Simulation summary

compound, case, theory, remark, result
InGaZnO₄ in a low-density amorphous state at 5.24 g/cm³, "O atom (bonded to 1 In, 1 Ga and 1 Zn; 3.70 Å from the defect) at an O vacancy (charge +2; the missing O was bonded to 1 In, 1 Ga and 1 Zn; nearest metals Ga at 2.1 Å, In at 2.4 Å, Zn at 2.4 Å, Zn at 2.8 Å and In at 3.2 Å)", r2SCAN meta-GGA, "not checked against measurements; a learned potential made the glass; without the cell's charged background, about 0.2 eV higher per unit of positive charge; with the core hole its sign may differ", initial-state O 1s core-level binding energy shift relative to the O average in the defect-free film 0.22 eV; initial-state chemical shift of the O 1s XPS binding energy from the same atom's defect-free value 0.14 eV
Cu(P(CH3)3)(acac) adsorbed on Cu(111), acac: acetylacetonate, rev-vdW-DF2, -, "adsorption zero-point energy difference, adsorbed minus free state -0.02 eV; q_ads (Bader) -0.01 e; adsorption-induced work function shift Δφ for a surface area of 1.41 nm² per adsorbate -1.17 eV; highest harmonic wavenumber of the adsorbate 3046 cm-1"
MoSi₂(s) formation via MoF₅(g) + 13/12 Si₃H₈(g) → MoSi₂(s) + 5/4 SiF₄(g) + 13/3 H₂(g), -, CCSD(T) with measured sublimation enthalpies and rev-vdW-DF2's formation energy of the solid, -, ΔH_298K for the reaction -10.23 eV
interstitial H in a non-crystalline In-Ga-Zn mixed oxide (In:Ga:Zn = 2:2:1 by moles of metal), "168-atom supercell, sample 2", r2SCAN + transition-state theory, "a learned potential made the glass; the activation energy is too high, to judge by measurements", "log D (base 10, D in cm²/s) for the +1 charge state at 100 °C -18.3; log D (base 10, D in cm²/s) for the +1 charge state at 200 °C -14.7; log D (base 10, D in cm²/s) for the +1 charge state at 300 °C -12.4; log D (base 10, D in cm²/s) for the +1 charge state at 400 °C -10.7"